{"formula": "CoSn8Zn", "sg": "C222, orthorhombic", "xc": "PBEsol", "remark": "doubtful: it includes the strain energy of another functional's geometry", "ΔEf [eV per atom]": 0.0}
{"formula": "Ba2NbO6Sn", "sg": "P4/mmm, tetragonal", "xc": "MACE-MPA-0 (machine-learned potential)", "ΔEf [eV per atom]": -2.6}
{"formula": "ordered In0.5Ga0.5P0.625As0.375", "sg": "P1, triclinic", "xc": "PET-MAD-S 1.6 (machine-learned potential)", "ΔEf [eV per atom]": -0.4}
{"formula": "AgCo", "sg": "R-3m, rhombohedral", "xc": "PBE", "ΔEf [eV per atom]": 0.4}
{"formula": "C3Sc4", "sg": "R-3m, rhombohedral", "xc": "LDA", "ΔEf [eV per atom]": -0.3}
{"formula": "ordered NiGe0.625Si0.375", "sg": "Pm, monoclinic", "xc": "SevenNet-0 (machine-learned potential)", "ΔEf [eV per atom]": -0.4}
{"formula": "CoIr", "sg": "R-3m, rhombohedral", "xc": "r²SCAN", "remark": "not the ground state; doubtful: it includes the strain energy of another functional's geometry", "ΔEf [eV per atom]": 0.0}
{"formula": "chalcopyrite AgInSe2", "expt.": "formation enthalpy = -241.8 kJ/mol", "xc": "LDA", "ΔEf [eV per atom]": -0.3}
{"formula": "LaSc2AlO6", "sg": "Pmn21", "xc": "PBEsol", "ΔEf [eV per atom]": -3.3}
{"formula": "PdCo3", "sg": "R-3m", "xc": "PBEsol", "ΔEf [eV per atom]": 0.1}
{"formula": "AlAsInN", "sg": "Pmm2, orthorhombic", "xc": "SCAN", "remark": "doubtful: it includes the strain energy of another functional's geometry", "ΔEf [eV per atom]": -0.4}
{"formula": "ordered Sc0.5Al0.5N", "sg": "C2/m, monoclinic", "xc": "PET-MAD-S 1.6 (machine-learned potential)", "ΔEf [eV per atom]": -1.7}
{"formula": "Hf3SSe4Te", "sg": "P3m1, trigonal", "xc": "PET-OMAD-S (machine-learned potential)", "remark": "doubtful: it includes the strain energy of another functional's geometry", "ΔEf [eV per atom]": -1.3}
{"formula": "Se2SnTeZn2", "sg": "P-3m1, trigonal", "xc": "SevenNet-l3i5 (machine-learned potential)", "ΔEf [eV per atom]": -0.3}
{"formula": "RhAgCu4", "sg": "R-3m", "xc": "r²SCAN", "remark": "doubtful: it includes the strain energy of another functional's geometry", "ΔEf [eV per atom]": 0.5}
{"formula": "Ag2PbS4Sn", "sg": "C2/m, monoclinic", "xc": "PBEsol", "ΔEf [eV per atom]": -0.3}
{"formula": "SnTe4Ti", "sg": "P-3m1, trigonal", "xc": "optB88-vdW", "remark": "doubtful: it includes the strain energy of another functional's geometry", "ΔEf [eV per atom]": -0.4}
{"formula": "PtGe3SeSTe2", "sg": "Pm", "xc": "PET-OMat-S (machine-learned potential)", "ΔEf [eV per atom]": -0.1}
{"formula": "AgH2Li", "sg": "R-3m, rhombohedral", "xc": "LAK", "remark": "doubtful: it includes the strain energy of another functional's geometry", "ΔEf [eV per atom]": 0.0}
{"formula": "GeIn2O6Zn", "sg": "P-6m2, hexagonal", "xc": "r2SCAN+rVV10", "remark": "doubtful: it includes the strain energy of another functional's geometry", "ΔEf [eV per atom]": -1.7}
{"formula": "IMgNZn", "sg": "R3m, rhombohedral", "xc": "PBEsol", "remark": "doubtful: it includes the strain energy of another functional's geometry", "ΔEf [eV per atom]": -0.4}
{"formula": "ordered WSe1.5Te0.5", "sg": "P3m1, trigonal", "xc": "optB88-vdW", "remark": "doubtful: it includes the strain energy of another functional's geometry", "ΔEf [eV per atom]": -0.4}
{"formula": "ordered CdS0.5Se0.25Te0.25", "sg": "P3m1, trigonal", "xc": "PBE", "ΔEf [eV per atom]": -0.6}
{"formula": "InSi", "sg": "F-43m, cubic", "xc": "PW91", "remark": "doubtful: it includes the strain energy of another functional's geometry", "ΔEf [eV per atom]": 0.5}
{"formula": "Mg2O3Zn", "sg": "P-6m2, hexagonal", "xc": "r²SCAN", "ΔEf [eV per atom]": -2.5}
{"formula": "C3Ge3HfSi5", "sg": "P3m1, trigonal", "xc": "PET-OMat-S (machine-learned potential)", "ΔEf [eV per atom]": 0.1}
{"formula": "Mg2MnSe3", "sg": "C2/m, monoclinic", "xc": "PBEsol", "ΔEf [eV per atom]": -0.9}
{"formula": "Ni2Si", "sg": "P-62m, hexagonal", "expt.": "Ni2Si (Pnma): formation enthalpy = -33.5 kcal/mol (298 K)", "xc": "MACE-MPA-0 (machine-learned potential)", "ΔEf [eV per atom]": -0.6}
{"formula": "Ru2CoPd", "sg": "P4/mmm", "xc": "PET-OMat-S (machine-learned potential)", "ΔEf [eV per atom]": 0.2}
{"formula": "CHfSiW", "sg": "R3m, rhombohedral", "xc": "r2SCAN+rVV10", "remark": "doubtful: it includes the strain energy of another functional's geometry", "ΔEf [eV per atom]": -0.3}
{"formula": "CuC2N2Te2", "sg": "C2/m", "xc": "PBE", "remark": "doubtful: it includes the strain energy of another functional's geometry", "ΔEf [eV per atom]": 0.5}
{"formula": "Co3F6HgO", "sg": "Cmc21, orthorhombic", "xc": "PBE+U", "ΔEf [eV per atom]": -1.9}